First-principles data

[MACE-MPA-0 (machine-learned potential)] Ti2N2O (Cmc2_1, orthorhombic): bulk modulus = 70 GPa